Relaxed structures from a DFT study of O on C's site at the C core of the 90° Shockley partial in SiC (F-43m)

They can include metastable forms and reference structures, such as a clean host or a free molecule. Learned potentials proposed many of the starting structures, and made any amorphous part.

The defect in the dipole's cell (C287OSi288, charge +2), relaxed in r2SCAN:
576
Lattice="15.0888 -15.1411 0.0158 16.9147 15.1411 -0.0209 0 0 12.3218" pbc="T T T"
C 15.713 -12.926 0.022
Si 17.456 -12.281 0.019
C 12.056 -10.414 0.022
C 17.394 -10.399 0.01
Si 13.835 -9.777 0.017
C 8.444 -7.891 0.022
C 13.822 -7.882 0.01
Si 15.605 -7.254 0.006
Si 10.24 -7.248 0.01
Si 6.601 -4.71 0.016
Si 12.088 -4.72 0.003
C 27.808 -2.869 0.039
C 6.528 -2.81 0.011
C 12.187 -2.822 0
Si 2.876 -2.205 0.019
C 2.632 -0.312 0.033
C 14.284 -0.312 -0.002
C 29.312 -0.327 0.017
Si 0.809 0.326 0.015
Si 6.044 0.372 0.032
C 27.267 2.174 0.028
Si 29.044 2.829 0.013
C 18.153 4.732 -0.007
C 23.559 4.657 0.024
C 12.862 4.771 -0.003
Si 19.953 5.347 -0.001
Si 25.357 5.319 0.014
Si 14.629 5.387 -0.005
C 19.967 7.247 0.001
C 14.632 7.264 0.001
Si 11.098 7.872 0.009
Si 16.399 7.892 -0.002
Si 21.758 7.874 0.008
C 11.066 9.74 0.031
C 16.36 9.78 0.001
C 21.733 9.781 0.001
Si 12.81 10.391 0.015
Si 18.126 10.407 -0.001
C 18.032 12.299 -0.003
Si 14.447 12.926 0.009
Si 24.408 -2.362 0.056
O 24.459 -0.615 0.058
Si 27.468 0.278 0.058
Si 10.934 0.509 0.106
Si 23.553 2.725 0.052
Si 8.787 0.517 1.196
C 20.032 -10.368 1.532
C 16.49 -7.883 1.545
C 21.775 -7.881 1.531
Si 18.258 -7.251 1.54
Si 23.544 -7.284 1.539
C 12.964 -5.35 1.548
C 18.288 -5.371 1.536
C 23.532 -5.436 1.54
Si 20.062 -4.757 1.534
Si 9.364 -4.675 1.515
Si 14.771 -4.729 1.543
C 20.149 -2.875 1.525
C 14.876 -2.834 1.541
C 9.404 -2.736 1.46
Si 21.929 -2.281 1.536
Si 11.324 -2.163 1.525
Si 16.698 -2.204 1.529
C 22.286 -0.412 1.474
C 16.941 -0.317 1.514
Si 13.494 0.344 1.546
Si 18.781 0.308 1.484
Si 30.175 0.319 1.546
C 3.263 2.228 1.541
C 13.641 2.228 1.532
C 18.966 2.196 1.515
C 8.448 2.321 1.471
Si 20.807 2.792 1.519
Si 4.98 2.91 1.518
Si 15.428 2.859 1.53
Si 10.203 2.957 1.526
C 15.492 4.743 1.534
C 20.851 4.699 1.533
C 10.217 4.8 1.532
Si 6.696 5.408 1.506
Si 11.988 5.396 1.536
Si 17.276 5.371 1.533
C 22.671 7.237 1.549
C 11.983 7.258 1.544
C 17.289 7.261 1.538
Si 13.744 7.889 1.54
Si 19.071 7.886 1.539
C 13.706 9.766 1.546
C 19.04 9.785 1.54
Si 15.458 10.405 1.541
Si 20.82 10.419 1.54
C 15.365 12.29 1.538
Si 17.107 12.931 1.535
C 16.901 14.823 1.532
C 13.058 -12.929 1.568
Si 14.816 -12.291 1.564
C 14.741 -10.403 1.556
Si 11.138 -9.802 1.564
Si 16.505 -9.768 1.551
C 11.132 -7.885 1.554
Si 12.93 -7.253 1.552
Si 7.546 -7.246 1.564
C 7.549 -5.307 1.552
Si 25.267 -4.784 1.589
C 25.202 -2.888 1.636
C 3.827 -2.819 1.563
Si 5.608 -2.161 1.572
Si 26.922 -2.217 1.594
C 26.629 -0.376 1.603
C 5.337 -0.267 1.614
C 11.717 -0.293 1.581
Si 3.47 0.347 1.57
C 24.445 2.045 1.604
Si 26.303 2.73 1.574
C 26.255 4.667 1.553
Si 22.662 5.306 1.562
Si 24.209 0.139 1.813
C 9.087 -0.279 2.928
Si 8.589 -2.122 3.034
C 19.58 -0.339 3.032
Si 21.407 0.254 2.976
Si 7.58 2.959 3.021
C 7.581 4.804 3.042
C 15.72 -12.925 3.104
Si 17.463 -12.28 3.099
C 12.063 -10.41 3.102
C 17.397 -10.401 3.091
Si 13.84 -9.774 3.096
Si 19.148 -9.756 3.081
C 8.443 -7.891 3.102
C 13.826 -7.881 3.09
C 19.131 -7.889 3.079
Si 15.608 -7.252 3.085
Si 20.893 -7.272 3.074
Si 10.237 -7.237 3.091
C 15.644 -5.362 3.081
C 20.9 -5.419 3.074
C 10.255 -5.305 3.077
Si 22.665 -4.846 3.081
Si 6.651 -4.656 3.097
Si 12.079 -4.708 3.086
Si 17.431 -4.733 3.076
C 22.675 -3.027 3.076
C 27.836 -2.882 3.104
C 12.158 -2.803 3.091
C 17.535 -2.846 3.069
C 6.647 -2.678 3.096
Si 2.868 -2.206 3.097
Si 14.021 -2.193 3.082
Si 19.331 -2.224 3.06
C 2.637 -0.311 3.098
C 14.281 -0.306 3.095
C 29.356 -0.322 3.083
Si 0.824 0.326 3.09
Si 16.106 0.329 3.066
Si 27.512 0.29 3.067
Si 10.867 0.363 3.098
C 21.679 2.142 3.071
C 11.014 2.245 3.058
C 16.282 2.215 3.065
C 27.278 2.186 3.105
C 5.829 2.344 3.07
Si 18.091 2.842 3.058
Si 29.051 2.836 3.088
Si 12.793 2.869 3.069
C 23.562 4.644 3.112
C 12.844 4.746 3.073
C 18.159 4.735 3.068
Si 25.359 5.317 3.093
Si 9.343 5.412 3.067
Si 14.619 5.374 3.073
Si 19.96 5.351 3.072
C 9.336 7.261 3.071
C 14.625 7.254 3.078
C 19.977 7.259 3.077
Si 11.1 7.876 3.081
Si 16.395 7.887 3.078
Si 21.773 7.89 3.084
C 11.075 9.739 3.095
C 16.357 9.775 3.079
C 21.763 9.82 3.079
Si 12.821 10.386 3.087
Si 18.123 10.405 3.078
C 18.028 12.296 3.076
Si 14.466 12.929 3.078
Si 5.99 0.504 3.192
Si 23.56 2.7 3.154
Si 24.347 -2.336 3.26
C 23.885 -0.534 3.751
Si 8.129 0.522 4.284
C 22.334 -0.503 4.386
Si 14.816 -12.293 4.645
C 14.741 -10.404 4.638
C 20.032 -10.365 4.63
Si 11.154 -9.779 4.641
Si 16.505 -9.769 4.631
C 11.141 -7.871 4.631
C 16.489 -7.885 4.626
C 21.778 -7.88 4.615
Si 18.258 -7.252 4.619
Si 23.546 -7.279 4.628
Si 7.544 -7.245 4.64
Si 12.935 -7.247 4.628
C 18.285 -5.375 4.617
C 23.544 -5.429 4.631
C 7.549 -5.308 4.638
C 12.969 -5.349 4.622
Si 20.059 -4.765 4.612
Si 9.362 -4.675 4.629
Si 14.773 -4.729 4.62
C 20.135 -2.893 4.605
C 3.813 -2.833 4.631
C 14.878 -2.837 4.616
C 9.399 -2.737 4.627
Si 21.908 -2.327 4.593
Si 26.971 -2.26 4.645
Si 5.584 -2.166 4.633
Si 11.293 -2.162 4.649
Si 16.695 -2.204 4.607
C 26.783 -0.372 4.608
C 16.934 -0.317 4.601
Si 3.424 0.345 4.649
Si 13.446 0.349 4.635
Si 18.752 0.314 4.572
Si 30.192 0.317 4.621
C 3.259 2.23 4.628
C 13.632 2.229 4.612
C 18.952 2.203 4.597
C 8.438 2.322 4.557
Si 20.786 2.811 4.595
Si 4.979 2.915 4.626
Si 10.197 2.918 4.593
Si 15.426 2.855 4.606
C 15.491 4.741 4.612
C 20.843 4.712 4.614
C 26.285 4.714 4.634
C 10.214 4.775 4.602
Si 22.656 5.318 4.635
Si 6.698 5.407 4.593
Si 11.983 5.388 4.613
Si 17.276 5.368 4.611
C 22.668 7.244 4.625
C 11.98 7.253 4.619
C 17.288 7.258 4.617
Si 13.744 7.881 4.619
Si 19.07 7.882 4.618
C 13.709 9.754 4.622
C 19.037 9.779 4.618
Si 15.46 10.401 4.62
Si 20.816 10.411 4.618
C 15.371 12.288 4.619
Si 17.114 12.93 4.618
C 16.92 14.825 4.616
C 13.056 -12.931 4.652
Si 25.3 -4.817 4.668
C 25.288 -2.972 4.716
C 5.201 -0.29 4.681
C 11.574 -0.271 4.686
C 24.577 2.129 4.729
Si 26.357 2.811 4.654
Si 25.029 0.252 4.953
C 7.825 -0.29 6
Si 21.503 0.259 6.006
C 17.53 -2.844 6.148
Si 8.323 -2.157 6.108
Si 19.329 -2.221 6.132
C 19.622 -0.339 6.077
Si 16.095 0.328 6.138
Si 27.581 0.266 6.138
C 16.276 2.215 6.146
C 21.691 2.155 6.115
C 11.062 2.345 6.149
Si 18.084 2.843 6.139
Si 7.584 2.943 6.108
C 7.579 4.79 6.127
Si 9.344 5.394 6.142
C 9.339 7.242 6.148
C 15.718 -12.925 6.188
Si 17.46 -12.279 6.182
C 12.058 -10.412 6.184
C 17.398 -10.396 6.172
Si 13.838 -9.775 6.178
Si 19.147 -9.74 6.163
C 8.443 -7.885 6.183
C 13.823 -7.881 6.171
C 19.137 -7.871 6.16
Si 15.606 -7.253 6.166
Si 20.904 -7.253 6.155
Si 10.24 -7.245 6.171
C 15.64 -5.362 6.162
C 20.925 -5.383 6.155
C 10.269 -5.329 6.157
Si 22.698 -4.788 6.167
Si 6.601 -4.71 6.177
Si 12.087 -4.719 6.163
Si 17.428 -4.733 6.155
C 22.754 -2.905 6.162
C 27.848 -2.911 6.182
C 6.527 -2.81 6.173
C 12.186 -2.821 6.16
Si 2.879 -2.206 6.182
Si 14.029 -2.199 6.156
C 2.64 -0.313 6.201
C 14.283 -0.311 6.156
C 29.379 -0.336 6.167
Si 0.822 0.326 6.187
Si 6.044 0.371 6.194
C 27.278 2.161 6.193
C 5.874 2.256 6.151
Si 23.549 2.752 6.203
Si 29.051 2.834 6.177
Si 12.826 2.91 6.151
C 18.153 4.733 6.151
C 23.553 4.676 6.181
C 12.861 4.772 6.155
Si 19.954 5.348 6.155
Si 25.354 5.327 6.171
Si 14.629 5.387 6.155
C 19.967 7.248 6.16
C 14.631 7.263 6.16
Si 11.103 7.858 6.167
Si 16.399 7.891 6.159
Si 21.758 7.873 6.165
C 11.081 9.716 6.191
C 16.36 9.778 6.162
C 21.732 9.781 6.16
Si 12.826 10.362 6.166
Si 18.127 10.405 6.161
C 18.034 12.298 6.161
Si 14.474 12.912 6.163
Si 24.525 -2.323 6.302
Si 10.934 0.508 6.267
C 25.064 -0.507 6.754
Si 8.788 0.516 7.356
C 26.583 -0.492 7.522
C 9.404 -2.736 7.621
C 22.142 -0.384 7.597
Si 18.757 0.311 7.638
C 8.448 2.318 7.631
C 13.058 -12.934 7.732
Si 14.816 -12.293 7.728
C 14.74 -10.405 7.718
C 20.031 -10.369 7.693
Si 11.131 -9.806 7.722
Si 16.504 -9.769 7.712
C 11.129 -7.888 7.714
C 16.489 -7.884 7.706
C 21.774 -7.885 7.692
Si 12.927 -7.256 7.712
Si 18.258 -7.251 7.7
Si 23.544 -7.295 7.699
Si 7.544 -7.243 7.724
C 23.539 -5.452 7.702
C 12.962 -5.352 7.708
C 18.286 -5.371 7.695
C 7.549 -5.305 7.713
Si 20.059 -4.755 7.692
Si 9.364 -4.674 7.676
Si 14.768 -4.731 7.702
C 20.137 -2.872 7.679
C 3.827 -2.821 7.726
C 14.871 -2.836 7.701
Si 21.909 -2.275 7.679
Si 26.96 -2.327 7.724
Si 5.608 -2.162 7.735
Si 11.325 -2.163 7.686
Si 16.69 -2.205 7.687
C 11.72 -0.293 7.742
C 16.928 -0.318 7.672
Si 3.471 0.346 7.737
Si 13.496 0.344 7.707
Si 30.175 0.315 7.71
C 3.264 2.228 7.705
C 13.641 2.228 7.692
C 18.958 2.198 7.673
Si 26.269 2.724 7.723
Si 20.795 2.8 7.674
Si 4.98 2.909 7.68
Si 15.429 2.858 7.691
Si 10.203 2.954 7.686
C 15.492 4.743 7.695
C 20.847 4.704 7.694
C 26.244 4.663 7.709
C 10.218 4.796 7.693
Si 22.655 5.318 7.721
Si 6.695 5.405 7.667
Si 11.989 5.39 7.697
Si 17.277 5.369 7.694
C 11.985 7.249 7.707
C 22.668 7.243 7.71
C 17.288 7.26 7.7
Si 13.745 7.882 7.705
Si 19.071 7.885 7.701
C 13.708 9.757 7.713
C 19.04 9.783 7.703
Si 15.46 10.399 7.706
Si 20.82 10.418 7.702
C 15.369 12.285 7.706
Si 17.109 12.928 7.702
C 16.899 14.821 7.703
Si 25.288 -4.844 7.764
C 25.262 -3.007 7.842
C 5.338 -0.268 7.777
C 24.378 2.102 7.796
Si 23.889 0.229 7.955
C 9.088 -0.279 9.089
Si 21.329 0.261 9.14
Si 19.145 -9.759 9.242
C 19.128 -7.891 9.24
Si 15.603 -7.257 9.245
Si 20.889 -7.277 9.233
C 15.639 -5.366 9.241
C 20.893 -5.423 9.231
C 10.254 -5.306 9.238
Si 22.658 -4.856 9.229
Si 12.078 -4.709 9.248
Si 17.424 -4.737 9.234
C 22.659 -3.035 9.212
C 17.523 -2.849 9.227
Si 14.02 -2.194 9.244
Si 19.312 -2.226 9.216
Si 8.59 -2.123 9.196
C 19.535 -0.339 9.196
C 29.267 -0.334 9.212
Si 16.107 0.328 9.232
Si 27.39 0.265 9.178
C 21.653 2.147 9.237
C 11.015 2.244 9.22
C 16.282 2.214 9.229
C 27.241 2.161 9.246
C 5.829 2.342 9.231
Si 18.091 2.84 9.223
Si 29.032 2.819 9.241
Si 12.793 2.868 9.231
Si 7.58 2.956 9.181
C 12.844 4.744 9.237
C 18.159 4.733 9.232
C 7.58 4.8 9.203
Si 9.343 5.405 9.228
Si 14.619 5.373 9.237
Si 19.959 5.35 9.237
C 9.336 7.251 9.232
C 14.624 7.254 9.245
C 19.977 7.258 9.24
Si 16.395 7.886 9.242
Si 21.772 7.891 9.247
C 16.355 9.774 9.246
C 21.763 9.82 9.242
Si 18.122 10.403 9.243
C 18.025 12.295 9.242
Si 14.456 12.92 9.24
C 15.717 -12.927 9.267
Si 17.461 -12.282 9.262
C 12.049 -10.424 9.261
C 17.394 -10.403 9.252
Si 13.832 -9.783 9.256
C 8.441 -7.892 9.263
C 13.82 -7.888 9.25
Si 10.235 -7.24 9.251
Si 6.651 -4.656 9.259
C 27.832 -2.891 9.281
C 12.157 -2.804 9.253
C 6.648 -2.678 9.258
Si 2.866 -2.207 9.261
C 2.631 -0.312 9.264
C 14.282 -0.307 9.258
Si 0.815 0.325 9.258
Si 10.869 0.362 9.259
Si 23.522 2.746 9.321
C 23.546 4.669 9.284
Si 25.351 5.318 9.253
Si 11.104 7.853 9.253
C 11.083 9.704 9.276
Si 12.819 10.369 9.259
Si 24.338 -2.362 9.355
Si 5.991 0.502 9.354
C 23.817 -0.535 9.734
Si 8.13 0.521 10.444
C 22.299 -0.521 10.505
Si 21.882 -2.345 10.726
C 8.439 2.321 10.719
C 13.037 -12.937 10.806
Si 14.805 -12.299 10.803
C 14.733 -10.41 10.797
C 20.03 -10.367 10.79
Si 11.147 -9.788 10.801
Si 16.499 -9.774 10.792
C 11.137 -7.878 10.791
C 16.484 -7.889 10.786
C 21.773 -7.884 10.774
Si 12.932 -7.252 10.789
Si 18.252 -7.257 10.779
Si 23.542 -7.285 10.785
Si 7.544 -7.246 10.803
C 12.967 -5.352 10.783
C 18.277 -5.38 10.775
C 23.532 -5.436 10.785
C 7.549 -5.31 10.799
Si 20.048 -4.774 10.768
Si 25.285 -4.824 10.82
Si 9.363 -4.676 10.79
Si 14.771 -4.731 10.781
C 20.116 -2.9 10.756
C 3.813 -2.834 10.793
C 14.878 -2.839 10.778
C 9.4 -2.738 10.789
Si 26.937 -2.257 10.813
Si 5.584 -2.166 10.794
Si 11.293 -2.163 10.81
Si 16.695 -2.206 10.772
C 26.683 -0.366 10.784
C 5.2 -0.29 10.843
C 11.575 -0.272 10.848
C 16.935 -0.319 10.772
Si 3.423 0.344 10.81
Si 13.447 0.348 10.799
Si 18.753 0.311 10.753
Si 30.121 0.313 10.779
C 3.259 2.229 10.789
C 13.633 2.227 10.775
C 18.95 2.2 10.767
Si 20.781 2.805 10.771
Si 26.34 2.795 10.814
Si 4.979 2.913 10.787
Si 10.197 2.917 10.754
Si 15.427 2.854 10.77
C 15.491 4.74 10.775
C 20.842 4.708 10.782
C 26.275 4.699 10.791
C 10.214 4.774 10.765
Si 22.651 5.323 10.808
Si 6.696 5.404 10.753
Si 11.984 5.384 10.78
Si 17.277 5.367 10.774
C 11.982 7.248 10.792
C 22.666 7.246 10.793
C 17.288 7.257 10.779
Si 13.742 7.884 10.788
Si 19.071 7.881 10.781
C 13.703 9.762 10.798
C 19.038 9.778 10.78
Si 15.455 10.405 10.787
Si 20.816 10.411 10.781
C 15.357 12.295 10.786
Si 17.101 12.932 10.781
C 16.876 14.825 10.771
C 25.247 -2.962 10.855
Si 24.908 0.228 10.93
C 24.548 2.1 10.88
C 7.827 -0.29 12.161
Si 21.566 0.233 12.203
Si 19.143 -9.744 12.323
C 19.131 -7.877 12.32
Si 20.896 -7.262 12.315
C 15.641 -5.362 12.323
C 20.906 -5.398 12.313
C 10.269 -5.331 12.318
Si 22.669 -4.813 12.32
Si 17.429 -4.735 12.317
C 22.692 -2.949 12.302
C 17.536 -2.845 12.312
Si 8.323 -2.158 12.269
Si 14.031 -2.199 12.32
Si 19.339 -2.225 12.3
C 19.657 -0.346 12.252
Si 16.098 0.327 12.306
C 21.703 2.137 12.285
C 16.276 2.214 12.31
C 5.875 2.256 12.311
C 11.062 2.346 12.31
Si 18.085 2.842 12.306
Si 7.584 2.945 12.269
Si 12.826 2.91 12.313
C 7.579 4.792 12.288
Si 9.344 5.398 12.303
C 9.337 7.248 12.309
